Calculated properties

C (Fd-3m), +3% biaxial strain in the (110) plane, other dimensions held by AIREBO (force field) => ΔE vs. the undeformed cell 39.03 meV per atom, ⟨σ_∥⟩ (tension positive) 34.14 GPa
InGaBi2 (P4/mmm), +4.5% biaxial strain in the (001) plane, other dimensions held by PET-OMat-S (machine-learned potential) (remark: doubtful: it relaxed to a cell whose proportions differ from the given one's by over 8%) => ΔE vs. the undeformed cell 26.44 meV per atom, ⟨σ_∥⟩ (tension positive) 2.993 GPa
trigonal Y3Sc2AlN6 (#156), -1.2% uniaxial strain along [11-20] by GGA-PBE => ΔE vs. the undeformed cell 1.548 meV per atom, axial stress under uniaxial loading (tensile positive) -3.236 GPa
tetragonal K3ZnH5 (#140), -0.75% biaxial strain in the (100) plane by PET-OMat-S (machine-learned potential) => ΔE vs. the undeformed cell 0.211 meV per atom, ⟨σ_∥⟩ (tension positive) -0.258 GPa
monoclinic Sn3GeO4 (#4), -2% biaxial strain in the (010) plane by rev-vdW-DF2 => ΔE vs. the undeformed cell 4.626 meV per atom, ⟨σ_∥⟩ (tension positive) -1.832 GPa
cubic BAs, +2.25% shear strain between [001] and [110] by GGA-PBEsol => ΔE vs. the undeformed cell 3.203 meV per atom, shear stress τ 3.346 GPa
orthorhombic Ta3Nb3Sn2 (#25), +2% uniaxial strain along [100] by PET-OMat-S (machine-learned potential) => ΔE vs. the undeformed cell 3.527 meV per atom, axial stress under uniaxial loading (tensile positive) 2.827 GPa
monoclinic Ga3Al4P2As5 (#8), -3% biaxial strain in the (010) plane by GFN1-xTB (tight binding) => ΔE vs. the undeformed cell 15.85 meV per atom, ⟨σ_∥⟩ (tension positive) -3.828 GPa
trigonal Al5InSb6 (#157), -2% biaxial strain in the (0001) plane by DFT-LDA => ΔE vs. the undeformed cell 9.120 meV per atom, ⟨σ_∥⟩ (tension positive) -2.529 GPa
CuGaSTe (I212121), -2.4% biaxial strain in the (010) plane, other dimensions held by PET-OMAD-S (machine-learned potential) => ΔE vs. the undeformed cell 11.66 meV per atom, ⟨σ_∥⟩ (tension positive) -3.688 GPa
WMoS2Se2 (Pm), +4.5% uniaxial strain along [100], other dimensions held by GFN1-xTB (tight binding) => ΔE vs. the undeformed cell 16.96 meV per atom, axial stress under uniaxial loading (tensile positive) 6.334 GPa
hexagonal WS2 (#194), +2.4% biaxial strain in the (0001) plane by GFN1-xTB (tight binding) => ΔE vs. the undeformed cell 13.95 meV per atom, ⟨σ_∥⟩ (tension positive) 5.249 GPa
CdTe, +2.4% biaxial strain in the (001) plane, other dimensions held by WC => ΔE vs. the undeformed cell 10.14 meV per atom, ⟨σ_∥⟩ (tension positive) 1.927 GPa
Ge2Sb2S5 (Cm), +2% biaxial strain in the (001) plane, other dimensions held by r²SCAN => ΔE vs. the undeformed cell 5.307 meV per atom, ⟨σ_∥⟩ (tension positive) 1.188 GPa
BeZn3Te4 (Cm), +1% uniaxial strain along [001] by MACE-MPA-0 (machine-learned potential) => ΔE vs. the undeformed cell 0.546 meV per atom, axial stress under uniaxial loading (tensile positive) 0.626 GPa
tetragonal ZrNb2CN2 (#139), +1.5% biaxial strain in the (110) plane by MACE-MPA-0 (machine-learned potential) => ΔE vs. the undeformed cell 9.291 meV per atom, ⟨σ_∥⟩ (tension positive) 8.141 GPa
InGa4AlSb6 (Cm), -1.5% biaxial strain in the (001) plane by r²SCAN => ΔE vs. the undeformed cell 4.308 meV per atom, ⟨σ_∥⟩ (tension positive) -1.535 GPa
monoclinic SiGe (#8), +1.6% biaxial strain in the (001) plane by CHGNet 0.3.0 (machine-learned potential) => ΔE vs. the undeformed cell 1.650 meV per atom, ⟨σ_∥⟩ (tension positive) 0.719 GPa
trigonal Mg3P2 (#164), -0.5% biaxial strain in the (0001) plane by GGA-PBEsol => ΔE vs. the undeformed cell 0.465 meV per atom, ⟨σ_∥⟩ (tension positive) -0.779 GPa
trigonal YSc2N3 (#164), +1% uniaxial strain along [0001] by GGA-PBEsol => ΔE vs. the undeformed cell 1.370 meV per atom, axial stress under uniaxial loading (tensile positive) 3.661 GPa
monoclinic Cr2AlBi (#4), +3% biaxial strain in the (001) plane, other dimensions held by DFT-LDA (remark: doubtful) => ΔE vs. the undeformed cell 23.96 meV per atom
tetragonal Fe2PtNi5 (#123), +0.5% uniaxial strain along [001] by EAM (force field) => ΔE vs. the undeformed cell 0.068 meV per atom, axial stress under uniaxial loading (tensile positive) 0.398 GPa
trigonal SrCeO3 (#156), -1% biaxial strain in the (0001) plane by MACE-MPA-0 (machine-learned potential) => ΔE vs. the undeformed cell 1.886 meV per atom, ⟨σ_∥⟩ (tension positive) -1.942 GPa
orthorhombic Fe2Co2PtNi7 (#25), +4.5% biaxial strain in the (001) plane, other dimensions held by EAM (force field) => ΔE vs. the undeformed cell 45.00 meV per atom, ⟨σ_∥⟩ (tension positive) 12.47 GPa
L10 NiFe (P4/mmm), -3% biaxial strain in the (001) plane by PET-OMat-S (machine-learned potential) => ΔE vs. the undeformed cell 15.44 meV per atom, ⟨σ_∥⟩ (tension positive) -4.606 GPa
orthorhombic PdNiGe2 (#31), +1.5% biaxial strain in the (001) plane by PET-OMat-S (machine-learned potential) => ΔE vs. the undeformed cell 3.202 meV per atom, ⟨σ_∥⟩ (tension positive) 2.182 GPa
rhombohedral B2O3 (#167), +3% biaxial strain in the (0001) plane by r²SCAN+rVV10 => ΔE vs. the undeformed cell 17.37 meV per atom, ⟨σ_∥⟩ (tension positive) 9.645 GPa
cubic WO3 (#221), +0.75% biaxial strain in the (001) plane by BLYP => ΔE vs. the undeformed cell 3.028 meV per atom, ⟨σ_∥⟩ (tension positive) 4.385 GPa
CaHfO2F2 (R3m), -0.8% uniaxial strain along [11-20] by DFT-LDA => ΔE vs. the undeformed cell 0.482 meV per atom, axial stress under uniaxial loading (tensile positive) -1.504 GPa
tetragonal Li6O2ClBr (#123), +2% biaxial strain in the (001) plane, other dimensions held by DFT-LDA => ΔE vs. the undeformed cell 3.925 meV per atom, ⟨σ_∥⟩ (tension positive) 2.650 GPa
TiCl4 (P2/c), -2.4% biaxial strain in the (001) plane, other dimensions held by PBE+D3(BJ) => ΔE vs. the undeformed cell 3.950 meV per atom, ⟨σ_∥⟩ (tension positive) -0.841 GPa
trigonal Sn4GeSe10 (#164), +1.2% uniaxial strain along [1-100] by MACE-MPA-0+D3(BJ) (machine-learned potential) => ΔE vs. the undeformed cell 0.837 meV per atom, axial stress under uniaxial loading (tensile positive) 0.883 GPa